Calculated properties

With transition-state theory on rev-vdW-DF2//r2SCAN+rVV10, we obtain for the reaction O-H* + Mo(NMe2)4 → O-Mo(NMe2)3* + HNMe2 (Mo(NMe2)4 = tetrakis(dimethylamido)molybdenum) on methylated amorphous SiO2 (a model of SiOCH), with 2.8 Si-CH3 and 1.4 OH per nm² (1.45 nm² cell, gas at 10 Pa) (remark: this method missed its lab check on sticking probabilities; its electronic state is in doubt; one patch of a glass that a learned potential made; the slab may have a lower form) a log10 of the net rate per site in s⁻¹, ignoring competing reactions (150 °C) of 4.2, a log10 of the net rate per site in s⁻¹, ignoring competing reactions (250 °C) of 3.9, a log10 of the net rate per site in s⁻¹, ignoring competing reactions (350 °C) of 3.2 and a log10 of the net rate per site in s⁻¹, ignoring competing reactions (450 °C) of 2.5. With transition-state theory on optB88-vdW//r2SCAN+rVV10, we obtain for the reaction O-H* + MoCl5 → O-MoCl4* + HCl at a full inhibitor layer of butyl(dimethylamino)dimethylsilane (bound by SiMe2(nBu)(NMe2) + H* → SiC6H15* + C2H7N; 2.7 per nm²) on amorphous Al₂O₃ surface bearing 7.2 OH groups per nm² (1.11 nm² supercell, gas pressure 10 Pa) (remark: not checked against measurements; a higher saddle may lie on the way; from a constrained structure, not a true saddle; one patch of a glass that a learned potential made; the slab has a lower form; with estimated vibrations) a log10 of the net rate per site in s⁻¹, ignoring competing reactions (250 °C) of -26.7, a log10 of the net rate per site in s⁻¹, ignoring competing reactions (400 °C) of -21.3 and a log10 of the net rate per site in s⁻¹, ignoring competing reactions (550 °C) of -17.8. Calculations on the reaction MoO2Cl2 → MoO2Cl2* (between the inhibitors) at a full inhibitor layer of butylamine (bound by BuNH2 → C4H10N* + ½ H2; 5.9 per nm²), less one molecule per cell, on Mo(110) (clean surface) (1.54 nm² supercell, gas pressure 10 Pa) with transition-state theory on optB88-vdW//r2SCAN+rVV10 (remark: not checked against measurements; from a constrained structure, not a true saddle; the adsorbed precursor is ionized, so this holds only at about one per cell; the inhibitors move aside, over an unknown barrier; the top may be a constrained point on the way into the layer; with estimated vibrations) yield a log10 of the net rate per site in s⁻¹, ignoring competing reactions (250 °C) of -4.8, a log10 of the net rate per site in s⁻¹, ignoring competing reactions (400 °C) of -3.9 and a log10 of the net rate per site in s⁻¹, ignoring competing reactions (550 °C) of -3.2. With transition-state theory on r2SCAN+rVV10, we obtain for the reaction Mo(CO)5* + H2 → Mo(CO)4(H2)* + CO on TiN(111), with a full layer of O in the places of the next N, and H on one O in three, carrying the product of Mo(CO)6 → Mo(CO)5* + CO (0.93 nm² supercell, gas pressure 10 Pa) (remark: not checked against measurements; the ligand could probably leave far faster unaided; the precursor's own reaction is doubtful; the saddle may be that of another motion) a log10 of the net rate per site in s⁻¹, ignoring competing reactions (150 °C) of -7.6, a log10 of the net rate per site in s⁻¹, ignoring competing reactions (250 °C) of -5.1, a log10 of the net rate per site in s⁻¹, ignoring competing reactions (350 °C) of -3.3 and a log10 of the net rate per site in s⁻¹, ignoring competing reactions (450 °C) of -2.0. Calculations on the reaction Mo(NtBu)2(NMe2)2 → Mo(NtBu)(NMe2)2* + NtBu* (Mo(NtBu)2(NMe2)2 = bis(tert-butylimido)bis(dimethylamido)molybdenum) at a full inhibitor layer of butylphosphonic acid (bound by BuPO3H2 → PC4H10O3* + ½ H2; 5.4 per nm²) on bare W(110) (1.48 nm² cell, gas at 10 Pa) with transition-state theory on rev-vdW-DF2//r2SCAN+rVV10 (remark: not checked against measurements; a structure isn't fully relaxed; a surface atom is drawn up, over an unknown barrier; from a constrained structure, not a true saddle; its electronic state is in doubt; the final products' energy is unknown; the inhibitors move aside, over an unknown barrier; the top may be a constrained point on the way into the layer; with estimated vibrations) yield a log10 of the net rate per site in s⁻¹, ignoring competing reactions (150 °C) of -131.4, a log10 of the net rate per site in s⁻¹, ignoring competing reactions (250 °C) of -107.6 and a log10 of the net rate per site in s⁻¹, ignoring competing reactions (350 °C) of -91.3. Calculations on the reaction Hf(OtBu)4 → C16H35HfO4* + H* (by C-H scission; Hf(OtBu)4 = tetrakis(tert-butoxo)hafnium) at a full inhibitor layer of ethanol (bound by EtOH → C2H5O* + ½ H2; 5.7 per nm²) on Ru(0001) (clean surface) (1.57 nm² supercell, gas pressure 10 Pa) with transition-state theory on optB88-vdW//r2SCAN+rVV10 (remark: not checked against measurements; assumes that the H is carried off; the inhibitors move aside, over an unknown barrier; with estimated vibrations) yield a log10 of the net rate per site in s⁻¹, ignoring competing reactions (150 °C) of -14.9, a log10 of the net rate per site in s⁻¹, ignoring competing reactions (250 °C) of -13.2 and a log10 of the net rate per site in s⁻¹, ignoring competing reactions (350 °C) of -12.0. Calculations on the reaction Ru(chd)(CO)3 → Ru(chd)(CO)2* + CO (Ru(chd)(CO)3 = tricarbonyl(1,3-cyclohexadiene)ruthenium) on a-Si₃N₄ slab terminated by NH₂ (4.3 nm⁻²) and NH (4.3 nm⁻²) (1.16 nm² supercell, gas pressure 10 Pa) with transition-state theory on HSE06-D3(BJ)//r2SCAN+rVV10 (remark: r2SCAN+rVV10 missed its lab check on sticking probabilities; its edge-sharing tetrahedra may be unusually reactive; one patch of a glass that a learned potential made; the slab has a lower form) yield a log10 of the net rate per site in s⁻¹, ignoring competing reactions (150 °C) of -11.0, a log10 of the net rate per site in s⁻¹, ignoring competing reactions (250 °C) of -9.0, a log10 of the net rate per site in s⁻¹, ignoring competing reactions (350 °C) of -7.7 and a log10 of the net rate per site in s⁻¹, ignoring competing reactions (450 °C) of -6.7. Calculations on the reaction [C2H5O]* + Ru(tmm)(CO)3 → [C2H5O]Ru(tmm)(CO)2* + CO (Ru(tmm)(CO)3 = tricarbonyl(trimethylenemethane)ruthenium) at a full inhibitor layer of ethanol (bound by EtOH + OH* → C2H5O* + H2O; 4.7 per nm²), less one molecule per cell, on amorphous Ta₂O₅ surface bearing 4.7 OH groups per nm² (1.27 nm² supercell, gas pressure 10 Pa) with transition-state theory on ωB97M-V//r2SCAN+rVV10 (remark: not checked against measurements; an unconfirmed saddle; one patch of a glass that a learned potential made; the slab has a lower form; with estimated vibrations) yield a log10 of the net rate per site in s⁻¹, ignoring competing reactions (150 °C) of -13.3, a log10 of the net rate per site in s⁻¹, ignoring competing reactions (250 °C) of -11.0 and a log10 of the net rate per site in s⁻¹, ignoring competing reactions (350 °C) of -9.5. Calculations on the reaction Si-H* + MoCl5 → Si-Cl* + MoHCl4 at a full inhibitor layer of butylphosphonic acid (bound by BuPO3H2 + H* → PC4H10O3* + H2; 5.1 per nm²) on H-capped silicon (100)-(2×1) surface, one H on each atom of the dimers (1.18 nm² supercell, gas pressure 10 Pa) with transition-state theory on HSE06-D3(BJ)//r2SCAN+rVV10 (remark: not checked against measurements; a surface atom is drawn up, over an unknown barrier; from a constrained structure, not a true saddle; its electronic state is in doubt; other bonds change too; the final products' energy is unknown; with estimated vibrations) yield a log10 of the net rate per site in s⁻¹, ignoring competing reactions (250 °C) of -21.6, a log10 of the net rate per site in s⁻¹, ignoring competing reactions (400 °C) of -16.9 and a log10 of the net rate per site in s⁻¹, ignoring competing reactions (550 °C) of -13.9. With transition-state theory on r2SCAN+rVV10, we obtain for the reaction O-H* + HfCp(NMe2)3 → O-Hf(C5H5)(NMe2)2* + HNMe2 (HfCp(NMe2)3 = (cyclopentadienyl)tris(dimethylamido)hafnium) on amorphous TiO₂ surface bearing 4.1 OH groups per nm² (1.46 nm² supercell, gas pressure 10 Pa) (remark: this method missed its lab check on sticking probabilities; an upper limit; no saddle was found; one patch of a glass that a learned potential made; the adsorbed molecule has a nearly broken bond) a log10 of the net rate per site in s⁻¹, ignoring competing reactions (150 °C) of 4.1, a log10 of the net rate per site in s⁻¹, ignoring competing reactions (250 °C) of 4.1, a log10 of the net rate per site in s⁻¹, ignoring competing reactions (350 °C) of 4.0 and a log10 of the net rate per site in s⁻¹, ignoring competing reactions (450 °C) of 4.0. Calculations on the reaction RuCp2 → C10H9Ru* + H* (by C-H scission; RuCp2 = bis(cyclopentadienyl)ruthenium) at a full inhibitor layer of butylphosphonic acid (bound by BuPO3H2 → PC4H10O3* + ½ H2; 5.4 per nm²), less one molecule per cell, on Cu(111) (clean surface) (1.48 nm² supercell, gas pressure 10 Pa) with transition-state theory on optB88-vdW//r2SCAN+rVV10 (remark: not checked against measurements; a higher saddle may lie on the way; an unconfirmed saddle; assumes that the H is carried off; the inhibitors move aside, over an unknown barrier; the reference layer relaxed to a lower form; with estimated vibrations) yield a log10 of the net rate per site in s⁻¹, ignoring competing reactions (150 °C) of -39.3, a log10 of the net rate per site in s⁻¹, ignoring competing reactions (250 °C) of -31.7 and a log10 of the net rate per site in s⁻¹, ignoring competing reactions (350 °C) of -26.6. Calculations on the reaction O-H* + MoCl5 → O-MoCl4* + HCl at a full inhibitor layer of ethanol (bound by EtOH + OH* → C2H5O* + H2O; 5.6 per nm²), less one molecule per cell, on Cu₂O(100) slab with 5.6 bridge-bonded OH per nm² (native Cu oxide model) (1.43 nm² supercell, gas pressure 10 Pa) with transition-state theory on optB88-vdW//r2SCAN+rVV10 (remark: not checked against measurements; an unconfirmed saddle; the separated products may be too high; with estimated vibrations) yield a log10 of the net rate per site in s⁻¹, ignoring competing reactions (250 °C) of 4.1, a log10 of the net rate per site in s⁻¹, ignoring competing reactions (400 °C) of 3.8 and a log10 of the net rate per site in s⁻¹, ignoring competing reactions (550 °C) of 3.3. Calculations on the reaction OH* + triazole → C2H2N3* + H2O (triazole = 1,2,4-triazole) on amorphous HfO2 with 6.7 OH per nm² (1.19 nm² cell, gas at 10 Pa) with transition-state theory on optB88-vdW//r2SCAN+rVV10 (remark: r2SCAN+rVV10 missed its lab check on sticking probabilities; a lower path may exist; one patch of a glass that a learned potential made) yield a log10 of the net rate per site in s⁻¹, ignoring competing reactions (150 °C) of 1.8, a log10 of the net rate per site in s⁻¹, ignoring competing reactions (250 °C) of 4.2, a log10 of the net rate per site in s⁻¹, ignoring competing reactions (350 °C) of 4.2 and a log10 of the net rate per site in s⁻¹, ignoring competing reactions (450 °C) of 4.1. Calculations on the reaction O-H* + HfCl4 → O-HfCl3* + HCl at a full inhibitor layer of butylphosphonic acid (bound by BuPO3H2 + OH* → PC4H10O3* + H2O; 4.5 per nm²), less one molecule per cell, on hydroxylated monoclinic ZrO2(-111), with 4.5 bridging OH per nm² (1.33 nm² cell, gas at 10 Pa) with transition-state theory on optB88-vdW//r2SCAN+rVV10 (remark: not checked against measurements; from a constrained structure, not a true saddle; other bonds change too; the reference layer relaxed to a lower form; the separated products may be too high; the true top may be higher; with estimated vibrations) yield a log10 of the net rate per site in s⁻¹, ignoring competing reactions (150 °C) of -3.4, a log10 of the net rate per site in s⁻¹, ignoring competing reactions (250 °C) of -2.9 and a log10 of the net rate per site in s⁻¹, ignoring competing reactions (350 °C) of -2.4.